Calculated properties

Calculations on Sn substituting for Sc in rock-salt ScS (space group Fm-3m) (1 in 16) with DFT-HSE06 yield a substitution energy of 4.6 eV. Calculations on Sr3PbCu2O6 (space group C2) with DFT-r2SCAN yield a Sr–neighbour distance averaged over the 7 closest atoms of 2.598 Å and a Pb–neighbour distance averaged over the 7 closest atoms of 2.616 Å. Calculations on a neutral As-site vacancy in AsKS3 (space group P21) (cell size N_atoms = 30) with DFT-HSE06 (remark: doubtful) yield a calculated largest gap near E_F of 0.819 eV. With optB88-vdW, we obtain for D024 Pt3Ti (space group P63/mmc) a density of states within about 0.4 eV of the Fermi energy of 0.608 states/eV per atom. With DFT-PBEsol, we obtain for Br6K2V (space group C2/m) a density of states within about 0.2 eV of the Fermi energy of 0.685 states/eV per atom, an electron spin polarization in an energy window around E_F of 100 % and a maximum local spin moment of 1.063 μ_B. Calculations on Ni10InSn5 (space group Immm) with DFT-r2SCAN (remark: doubtful: the cell and its end members may not have kept one structure) yield an alloy formation enthalpy from the Cmmm parent compounds Ni5In3 and Ni5Sn3 of -3.012 meV/atom. With HSEsol, we obtain for NbNiTe5 (space group Cmcm) a density of states within about 0.4 eV of the Fermi energy of 0.259 states/eV per atom. With HISS, we obtain for Au3Cu5In (space group Imm2) a calculated bandgap energy of 0.0 eV. Calculations on Ca3PdZn8 (space group C2/m) with DFT-r2SCAN yield a shortest interatomic distance of 2.618 Å. With DFT-HSE06, we obtain for Ru substituting for Nb (5-fold site) in Ba2Nb5O9 (space group P4/mmm) (1 in 10) a density of states within about 0.4 eV of the Fermi energy of 0.140 states/eV per atom. With DFT-PBEsol, we obtain for AlFe2Mo (space group Fm-3m) (remark: not the ground state) a unit cell dimension a of 5.781 Å. With SCAN, we obtain for GaI5Na4(100) (space group C2/m) (film 6.6 angstroms in thickness) (remark: doubtful: it includes the strain energy of another functional's geometry) a surface formation energy of 0.3 J m-2. Calculations on Fe substituting for Cu in Mg5CuO6 (space group C2/m) (1 in 4) with DFT-HSE06 (remark: doubtful: it includes the strain energy of another functional's geometry) yield a substitution energy of -1.4 eV. With SG4, we obtain for AgAuCaIn(110) (space group F-43m) (film 7.3 angstroms in thickness) (remark: doubtful) a density of states within about 0.2 eV of the Fermi energy of 0.383 states/eV per atom. With rVV10, we obtain for PtSe4Zr (space group C2/m) an incompressibility of 34 GPa. Calculations on a neutral Pt-site vacancy (next to 6 Au and 6 Pt) in Au2Pt3 (space group P-3m1) (cell size N_atoms = 35) with OFR2 yield a density of states within about 0.4 eV of the Fermi energy of 0.981 states/eV per atom.